formula & space group & theory & softest optical mode frequency at q = 0 (negative if unstable) [cm⁻¹] \\
\hline
CdSn$_7$O$_8$ & Pmm2 & rVV10 & 31.49 \\